DFT (r2SCAN) predicts that Sn-site Fe in stannite copper cadmium tin selenide (1 in every 4 substituted) has a substitution energy of 0.48 eV. DFT (LDA) predicts that Se-site Al (site 2 of 2) in 3R-gallium(II) selenide (1 in every 14 substituted) (remark: doubtful: it includes the strain energy of another functional's geometry) has a substitution energy of 3.38 eV. hybrid DFT (HSE06) predicts that Al substituting for Zn in NiZnAs in F-43m (1 in 8) has a substitution energy of -0.92 eV. DFT (r2SCAN) predicts that Zn-site Mn in Zn2AlTe4 in P-42m, #111 (1 in every 8 substituted) has a substitution energy of -0.24 eV. r²SCAN+rVV10 gives Mg substituting for Co in Ta2Co in I4/mcm (1 in 8) a substitution energy of 3.14 eV. rVV10 predicts that B-site Ge in Be2H4BNO3F2 in R3, #146 (1 in every 4 substituted) has a substitution energy of 4.51 eV. PET-OMAD-S (machine-learned potential) gives Ga-site Zn in Sc2ZrGa2 in P4/mbm, #127 (1 in every 12 substituted) a substitution energy of 0.75 eV. DFT (LDA) gives Si substituting for Ge in GeSe2 in I-42d (1 in 16) (remark: doubtful: it includes the strain energy of another functional's geometry) a substitution energy of -0.56 eV. hybrid DFT (HSE06) predicts that Pb substituting for Bi in DyPdBi in F-43m (1 in 8) (remark: doubtful: it includes the strain energy of another functional's geometry) has a substitution energy of -11.73 eV. hybrid DFT (HSE06) predicts that Ga-site Pt in Sc2AgGa in Fm-3m, #225 (1 in every 8 substituted) has a substitution energy of -1.51 eV. MS-PBEl predicts that Zn-site Cu in UNi4Zn in F-43m, #216 (1 in every 4 substituted) (remark: doubtful: it includes the strain energy of another functional's geometry) has a substitution energy of 0.18 eV. AM05 predicts that La-site Y in LaScC in Pmmn, #59 (1 in every 12 substituted) (remark: doubtful: it includes the strain energy of another functional's geometry) has a substitution energy of -0.19 eV. MACE-MPA-0+D3(BJ) (machine-learned potential) predicts that Na-site Hg in NaHF2 (sodium hydrogen fluoride) in Pnnm, #58 (1 in every 8 substituted) has a substitution energy of 4.58 eV. DFT (PBEsol) predicts that Sn-site Bi in Na2CoSnO4 in P2/m, #10 (1 in every 4 substituted) has a substitution energy of 2.12 eV. DFT (PBEsol) gives In substituting for Sn (site 4 of 5) in AuCu6Sn5 in Pm (1 in 10) a substitution energy of 0.15 eV. rSCAN predicts that Sr substituting for Hf in Hf2S in P63/mmc (1 in 16) (remark: doubtful: it includes the strain energy of another functional's geometry) has a substitution energy of 2.05 eV. r²SCAN+rVV10 predicts that Hf-site Zr in Hf2NiAl3 in P63/mmc, #194 (1 in every 12 substituted) has a substitution energy of -0.14 eV. rev-vdW-DF2 predicts that Ti-site Nb in anti-rutile dititanium nitride (1 in every 16 substituted) (remark: doubtful: it includes the strain energy of another functional's geometry) has a substitution energy of 0.72 eV. DFT (r2SCAN) predicts that Te-site S (next to 1 Be) in BeCd4Te5 in Cm, #8 (1 in every 15 substituted) has a substitution energy of -0.56 eV. DFT (r2SCAN) gives Cd substituting for Mg in MgY4Ga3 in P4/mmm (1 in 4) a substitution energy of -0.59 eV. PET-OMat-S (machine-learned potential) gives La-site Zr in MgLaPd2Ga in I-4m2, #119 (1 in every 5 substituted) a substitution energy of 0.98 eV. optPBE-vdW gives Ir-site Au in Ca2Ir2GaAl in C2/c, #15 (1 in every 8 substituted) (remark: doubtful: it includes the strain energy of another functional's geometry) a substitution energy of -0.07 eV. PET-MAD-S 1.6 (machine-learned potential) gives Zn-site In (7-fold site) in La2Zn6Ge3 in P-62m, #189 (1 in every 18 substituted) a substitution energy of 0.35 eV. hybrid DFT (HSE06) gives Ag-site Au (next to 7 Ag and 6 Cu) in Ag5Cu3 in Pmm2, #25 (1 in every 20 substituted) a substitution energy of -0.35 eV. DFT (r2SCAN) gives Ge-site In (4-fold site) in Ge2TeS2 in Cc, #9 (1 in every 12 substituted) a substitution energy of -0.05 eV. PET-OMat-S (machine-learned potential) predicts that Ti-site Hf in Ti2InN MAX phase (1 in every 16 substituted) has a substitution energy of 0.18 eV. DFT (PBEsol) predicts that O-site F (4-fold site) in RbFeS2O8 in P-3, #147 (1 in every 24 substituted) (remark: not the ground state) has a substitution energy of -0.41 eV. DFT (r2SCAN) predicts that Pd-site Ti in delta-Pd2Al3 in P-3m1, #164 (1 in every 18 substituted) has a substitution energy of 3.03 eV. BEEF-vdW predicts that Ag-site Ga in Ag2CdGeS4 in Pmn21, #31 (1 in every 8 substituted) (remark: doubtful: it includes the strain energy of another functional's geometry) has a substitution energy of 0.25 eV. SevenNet-0 (machine-learned potential) gives Sr-site La in Sr2TiAlO6 in Fm-3m, #225 (1 in every 8 substituted) a substitution energy of -3.46 eV. r²SCAN+SOC predicts that Ba-site Sr (site 2 of 2) in Ba3Sc2BiO9 in P-3m1, #164 (1 in every 6 substituted) (remark: doubtful: it includes the strain energy of another functional's geometry) has a substitution energy of 0.26 eV. DFT (PBEsol) predicts that Ni-site Zn in MoNiCu2 in P4mm, #99 (1 in every 8 substituted) has a substitution energy of -0.02 eV.